Calculated properties

InGaAl₂P₄ (R3m) / PET-OMAD-S (machine-learned potential) / min. optical phonon freq. at Γ (imag. as negative): 48.09 cm^-1
GaY₂N₃ (P3m1) / PBE / min. optical phonon freq. at Γ (imag. as negative): 53.37 cm^-1
OsIrS4 (P2/m) / rVV10 / min. optical phonon freq. at Γ (imag. as negative): -136.3 cm^-1
Nb₂CrCo₃ (P6₃/mmc) / PET-OMat-S (machine-learned potential) / min. optical phonon freq. at Γ (imag. as negative): 92.61 cm^-1
MoSTe, 2D sheet / PBE / min. optical phonon freq. at Γ (imag. as negative): 157.3 cm^-1
Rb₂PtC₂ (P3̄m1) / PBEsol / min. optical phonon freq. at Γ (imag. as negative): 36.79 cm^-1
Mn₃Fe₃Ni₂ (P4mm) / SevenNet-0 (machine-learned potential) / min. optical phonon freq. at Γ (imag. as negative): 105.5 cm^-1
K₂BrI (P4/mmm), +4.5% [100]/[001] shear strain / PBE / min. optical phonon freq. at Γ (imag. as negative): 25.44 cm^-1 / one-third of the trace of the high-frequency dielectric tensor: 3.025
Li₂W₃O₉ (P3̄m1) / PET-OMAD-S (machine-learned potential) / min. optical phonon freq. at Γ (imag. as negative): -85.63 cm^-1
GaAlP2 (P-4m2) / GFN1-xTB (tight binding) / min. optical phonon freq. at Γ (imag. as negative): 105.8 cm^-1
rutile HfO₂ / PBEsol / min. optical phonon freq. at Γ (imag. as negative): 92.14 cm^-1
Zn₂PCl (P4̄m2) / PBE / min. optical phonon freq. at Γ (imag. as negative): -139.4 cm^-1
AlB2-type TaB₂ (P6/mmm) / PET-OMAD-S (machine-learned potential) / min. optical phonon freq. at Γ (imag. as negative): 389.0 cm^-1
pyrite-type PtP₂ (Pa3̄) / PBEsol / min. optical phonon freq. at Γ (imag. as negative): 126.1 cm^-1 / one-third of the trace of the high-frequency dielectric tensor: 18.69 / long-wavelength index of refraction (isotropic average): 4.323 / extraordinary minus ordinary refractive index: 0.000
RbLaTi2O6 (P4/mmm) / PBE / min. optical phonon freq. at Γ (imag. as negative): -162.5 cm^-1
CoNbSi2 (Pmmm) / PET-OMat-S (machine-learned potential) / min. optical phonon freq. at Γ (imag. as negative): -110.7 cm^-1
Mg4SnGe (P4/mmm) / SevenNet-l3i5 (machine-learned potential) / min. optical phonon freq. at Γ (imag. as negative): 81.18 cm^-1
WHfTe₄, 2D sheet / MACE-MPA-0 (machine-learned potential) / min. optical phonon freq. at Γ (imag. as negative): 47.92 cm^-1
wurtzite CuCl (P6₃mc), -1.6% strain applied along the [11̄00] axis / PET-OMAD-S+D3(BJ) (machine-learned potential) / min. optical phonon freq. at Γ (imag. as negative): 27.14 cm^-1
Ga₂AlSbAs₂ (P3m1) / MACE-MPA-0 (machine-learned potential) / min. optical phonon freq. at Γ (imag. as negative): 48.18 cm^-1
AuCo₂AlO₄ (C2/m) / MACE-MPA-0 (machine-learned potential) (remark: doubtful: it relaxed to a cell whose proportions differ from the given one's by over 8%) / min. optical phonon freq. at Γ (imag. as negative): -149.8 cm^-1
ZrS₂ (P4₂/nmc) / PBEsol / min. optical phonon freq. at Γ (imag. as negative): -47.76 cm^-1
spinel CdCr₂S₄ (Fd3̄m), +0.5% biaxial strain parallel to (001) / PET-OMat-S (machine-learned potential) / min. optical phonon freq. at Γ (imag. as negative): 87.22 cm^-1
Ga2AsSb (P3m1) / r²SCAN / min. optical phonon freq. at Γ (imag. as negative): 46.78 cm^-1